ZnO₂ (zinc peroxide) in Pa-3 | HSE06 | ΔEf -0.8 eV/atom [observed: formation enthalpy = -300 kJ/mol]
Y₄Rh₃Pt₉ in R-3 | r²SCAN | ρ_calc 13.96 g cm⁻³ | E_hull (compound itself excluded from the hull) 31 meV atom⁻¹ | E_coh 6.17 eV/atom | DOS at the Fermi level 0.74 per eV per atom
ordered PbMg₀.₅Zn₃.₅SnO₄ in P1 | r²SCAN+rVV10 | ΔEf -1.3 eV/atom
LiNi4O8 in C2/m | r²SCAN+U, with faces that a learned potential relaxed and DFT didn't | E_form of a 5 nm particle from MLFF-relaxed slabs not re-relaxed in DFT -0.878 eV/atom
cubic antiperovskite Mg₃SbN | r²SCAN | B0 86 GPa
Sr₂NdN₂Cl in P-3m1 | HSE06 (remark: 4f levels left out) | calculated band gap Eg 2.0 eV
Fe₂VAl in P-3m1, point defect Vac_Fe⁰, Fe-rich | r²SCAN | defect formation enthalpy ΔHf 1.1 eV
AgAlSi₂O₆ in C2/c | HSE06 | calculated band gap Eg 4.9 eV
CoRu2Si3 in P212121 | r²SCAN | B0 221 GPa
CsLi₂TlTiO₄ in Ima2 | r²SCAN+rVV10 (remark: with most of the surface rearranged) | average surface energy γ_avg of the Wulff particle 0.35 J m-2 | dominant facet family's share of the equilibrium crystal shape (ECS) area 43 % | flatness of the equilibrium crystal shape 1.6 | formation energy of a 5 nm nanoparticle -2.192 eV/atom
GdBi₁₇As₆Te₁₇S in P1 | r²SCAN+rVV10 | B0 29 GPa
RbPtGa₄Ge₂(001) surface in P4/mmm | r²SCAN+rVV10 | vacuum work function 2.2 eV
MgBeAlF₇ in P2₁3 | HSE06 | ΔEf -3.6 eV/atom
Sr₂Mg₇As₆ in P-31m | r²SCAN | B0 53 GPa
BaWS₄ in Pnna | r²SCAN | ion-clamped dielectric constant (r²SCAN) 4.67
Pr₂Os₂I in P6₃/mmc | r²SCAN+rVV10 (remark: 4f moments left out) | net magnetic moment μ 0.0 μB per atom